When a pair made of zirconium incorporated on the hafnium sublattice and indium incorporated on the hafnium sublattice in monoclinic hafnium(IV) oxide (P2₁/c, monoclinic) (charge 0, spin 1/2, about C1 symmetry, nucleus: Hf with 7 O at 2.07 to 2.18 Å, 2.07 Å from the atom with the most spin) is calculated with DD-PBE0 on HSE06 geometries (remark: the isotropic part lacks core polarization), the ¹⁷⁷Hf Fermi contact hyperfine interaction is -21.5 MHz and the ¹⁷⁷Hf dipolar HFC A_dip (A∥ = A_iso + 2A_dip) is 0.72 MHz.